Calculated properties

formula & space group & method & result \\
\hline
Hf3Co8Zn & R3m & r²SCAN & PDOS(E$_{F}$) of hafnium 5d orbitals per eV per atom of Hf 0.50; PDOS(E$_{F}$) of cobalt 3d orbitals per eV per atom of Co 1.11; PDOS(E$_{F}$) of zinc 3d orbitals per eV per atom of Zn 0.012 \\
Sc3MgPt2 & Pmc21 & r²SCAN & PDOS(E$_{F}$) of scandium 3d orbitals per eV per atom of Sc 1.29; PDOS(E$_{F}$) of platinum 5d orbitals per eV per atom of Pt 0.15 \\
AuPdBa$_{2}$P$_{2}$ & P-6m2, #187 & r²SCAN+rVV10 & PDOS(E$_{F}$) of barium 5d orbitals per eV per atom of Ba 0.10; PDOS(E$_{F}$) of palladium 4d orbitals per eV per atom of Pd 0.23; PDOS(E$_{F}$) of gold 5d orbitals per eV per atom of Au 0.082; PDOS(E$_{F}$) of phosphorus 3p orbitals per eV per atom of P 0.28 \\
MoLaPO & P4/nmm, #129 & r²SCAN & PDOS(E$_{F}$) of lanthanum 5d orbitals per eV per atom of La 0.041; PDOS(E$_{F}$) of lanthanum 4f orbitals per eV per atom of La 0.019; PDOS(E$_{F}$) of molybdenum 4d orbitals per eV per atom of Mo 1.00; PDOS(E$_{F}$) of phosphorus 3p orbitals per eV per atom of P 0.090; PDOS(E$_{F}$) of oxygen 2p orbitals per eV per atom of O 0.012 \\
ScSb2 & Pnma & r²SCAN & PDOS(E$_{F}$) of scandium 3d orbitals per eV per atom of Sc 0.57; PDOS(E$_{F}$) of antimony 5s orbitals per eV per atom of Sb 0.027; PDOS(E$_{F}$) of antimony 5p orbitals per eV per atom of Sb 0.37 \\
Zn$_{2}$Au$_{7}$Ca$_{2}$ & C2/m, #12 & r²SCAN & PDOS(E$_{F}$) of calcium 3d orbitals per eV per atom of Ca 0.36; PDOS(E$_{F}$) of gold 5d orbitals per eV per atom of Au 0.066; PDOS(E$_{F}$) of zinc 3d orbitals per eV per atom of Zn 0.008 \\
NbNi9Sb2 & P4/mmm & r²SCAN & PDOS(E$_{F}$) of niobium 4d orbitals per eV per atom of Nb 0.35; PDOS(E$_{F}$) of nickel 3d orbitals per eV per atom of Ni 0.47; PDOS(E$_{F}$) of antimony 5s orbitals per eV per atom of Sb 0.014; PDOS(E$_{F}$) of antimony 5p orbitals per eV per atom of Sb 0.39 \\
Zn$_{6}$BaGe$_{2}$ & P4/mmm, #123 & r²SCAN & PDOS(E$_{F}$) of barium 5d orbitals per eV per atom of Ba 0.34; PDOS(E$_{F}$) of zinc 3d orbitals per eV per atom of Zn 0.006; PDOS(E$_{F}$) of germanium 4s orbitals per eV per atom of Ge 0.025; PDOS(E$_{F}$) of germanium 4p orbitals per eV per atom of Ge 0.31 \\